r2SCAN+rVV10 with HSE06 band edges gives tetragonal ZnSiAs₂ (110) on tetragonal ZnGeAs₂ (110) (remark: not checked against measurements) a valence offset (film less substrate) of -0.26 eV and a conduction offset (film less substrate) of 0.41 eV.

r2SCAN+rVV10 with HSE06 band edges gives tetragonal HgCdTe₂ (100) [zincblende (110)] on orthorhombic SrHfO₃ (001) a valence offset (film less substrate) of 2.86 eV and a conduction offset (film less substrate) of -2.45 eV.

r2SCAN+rVV10 with HSE06 band edges predicts that body-centered cubic Ag₃PO₄ (110) on cubic BaZrO₃ (110) has a valence offset (film less substrate) of 0.20 eV and a conduction offset (film less substrate) of -2.71 eV.

r2SCAN+rVV10 with HSE06 band edges gives rhombohedral BaTiO₃ (11-20) on monoclinic LaTaO₄ (100) a valence offset (film less substrate) of 0.07 eV and a conduction offset (film less substrate) of -1.26 eV.